Calculated properties

r²SCAN+rVV10 run on GaAlNSb (P3m1) finished: calculated electronic band gap = 0.00 eV
B3PW91 run on Be3HgTe4 (P-43m, no. 215), +3% biaxial strain in the (110) plane finished: calculated electronic band gap = 1.96 eV
GGA-PBEsol run on RbNaMgSe2 (I-4m2, no. 119), on the lattice of RbNaCdSe2 finished: calculated electronic band gap = 1.89 eV
HSE run on Pd5AgSe (P4/mmm, no. 123) finished: calculated electronic band gap = 0.00 eV
GGA-PBEsol run on Cu2ScGaS4 (I-4) finished: calculated electronic band gap = 1.29 eV
WC run on NbWSiC3 (P3m1, no. 156) finished: calculated electronic band gap = 0.00 eV
HSE run on CuPN2 (I-42d), -3.6% uniaxial strain along [001] finished: calculated electronic band gap = 3.23 eV
rVV10 run on Cd4SbAs3Br4 (Cm, no. 8) (remark: doubtful: the gap is so narrow that the bands may be crossed or inverted) finished: calculated electronic band gap = 0.13 eV
HSE run on B2NAs (I-42d, no. 122), on the lattice of B2NP finished: calculated electronic band gap = 3.13 eV
B3PW91 run on GaAl3P3As (R3m, no. 160) finished: calculated electronic band gap = 2.61 eV
GGA-PBEsol run on CuHg2As2O8 (P-1, no. 2) (remark: doubtful: two programs disagree under PBEsol) finished: calculated electronic band gap = 0.81 eV
HISS run on TiGaSi (Cmcm, no. 63), +2.4% biaxial strain in the (001) plane, other dimensions held finished: calculated electronic band gap = 0.00 eV
HSE run on MgCd2ZnSe4 (Pm, no. 6), at 2 GPa finished: calculated electronic band gap = 2.18 eV
HSE run on Rb2NaIrCl6 (Fm-3m, no. 225) finished: calculated electronic band gap = 3.13 eV
r²SCAN run on Ag3ZrF7 (Cm, no. 8) finished: calculated electronic band gap = 2.11 eV
HSEsol run on ordered Sc0.75In0.25N (P4/mmm, no. 123), +0.5% uniaxial strain along [001] finished: calculated electronic band gap = 1.30 eV
HISS run on Ag2SiSe3 (C2/c, no. 15) finished: calculated electronic band gap = 1.52 eV
DD-r²SCANH run on MgS2 (Pnnm, no. 58) finished: calculated electronic band gap = 3.58 eV
GGA-PBEsol run on BaMg (Fd-3m, no. 227) finished: calculated electronic band gap = 0.00 eV
MS-B86bl run on 2H-CuAlO2 (P63/mmc), -3% uniaxial strain along [1-100] finished: calculated electronic band gap = 1.89 eV
HSE run on YNi2B2 (C2/c, no. 15) finished: calculated electronic band gap = 0.00 eV
HSE run on ScAuAg (P4/mmm, no. 123) finished: calculated electronic band gap = 0.00 eV
GLLB-SC run on ZnSiN2 (I-42d, no. 122) finished: calculated electronic band gap = 5.07 eV
HSE03 run on Zr2AlC (C2/m, no. 12) finished: calculated electronic band gap = 0.00 eV
HSE run on AuAlS2 (R-3m), +2% biaxial strain in the (0001) plane finished: calculated electronic band gap = 2.57 eV
r²SCAN run on ordered Sc0.5Al0.5N (Pmmn, no. 59) finished: calculated electronic band gap = 1.26 eV
r²SCAN0 run on Ir2SbAsSe2 (P21), -1.5% uniaxial strain along [001] finished: calculated electronic band gap = 2.57 eV
HSE run on Mg2ZnO3 (P-6m2), +1% biaxial strain in the (0001) plane finished: calculated electronic band gap = 3.53 eV
HSEsol run on Ta2WTi (F-43m, no. 216) finished: calculated electronic band gap = 0.00 eV
r²SCAN run on Ag3H2F (Immm, no. 71), at 1.5 GPa finished: calculated electronic band gap = 0.00 eV
GGA-PBEsol run on MgCu2SnS4 (P-42m, no. 111) (remark: doubtful: the gap is so narrow that the bands may be crossed or inverted) finished: calculated electronic band gap = 0.04 eV; vs experiment: MgCu2SnS4 (I-42m): band gap = 1.6 eV
DSH run on RbLi2SbBr6 (R-3, no. 148), +0.8% biaxial strain in the (0001) plane finished: calculated electronic band gap = 4.96 eV